Calculated properties

| formula | symmetry | theory | density of states within about 0.4 eV of the Fermi level [states/eV per atom] |
|---|---|---|---|
| Sn₃Si₅C₆Ge₂ | P1 | DFT-PBEsol | 0.151 |